Formula & System & Method & Remark & Solute binding energy relative to a substitutional site in bulk Ir, negative if bound [eV] \\
\hline
Mg at the Σ5 symmetric tilt grain boundary on the (210) plane with [001] tilt axis in fcc Ir & replacing iridium 1.8 Å from the grain-boundary plane, one solute atom for every 0.83 nm² & r2SCAN & this method missed its lab check & -0.25 \\